Computed values

Crystal	Symmetry	System	Theory	Remark	Result	experiment
Pb4Te3Se	Pm-3m	-	PET-OMAD-S (machine-learned potential)	doubtful: the cell and its end members may not have kept one structure	energy relative to the composition-weighted average of PbSe and PbTe in their Fm-3m forms 20.77 meV per atom	-
hexagonal close-packed zinc metal	-	biaxial ε_∥ = +3%, (11-20) plane	PET-MAD-S 1.6 (machine-learned potential)	doubtful: it relaxed to a cell whose proportions differ from the given one's by over 8%	strain energy 11.72 meV per atom; mean in-plane stress (negative in compression) 3.948 GPa	-
InAlNSb	R3m	on the lattice of InGaNSb	DFT-PBEsol	-	N(E) within ~0.2 eV of E_F 0.242 states/eV per atom; orientationally averaged unscreened plasma frequency 3.086 eV; basal-plane Drude plasma energy ħω_p 3.449 eV; c-axis Drude plasma frequency 2.187 eV; (ρλ)_avg over directions 33.16 10⁻¹⁶ Ω m²; basal-plane ρλ 27.40 10⁻¹⁶ Ω m²	-
rock-salt sodium fluoride	Fm-3m	uniaxially strained by +2% along [111]	HSE06@PBE	-	computed E_gap 8.36 eV	unstrained NaF (Fm-3m): band gap 11.5 eV